InGa2PAs2 (P3m1) (+3% uniaxial strain along [11-20]) was studied in GFN1-xTB (tight binding), where its V/N equals 24.3 A^3/atom.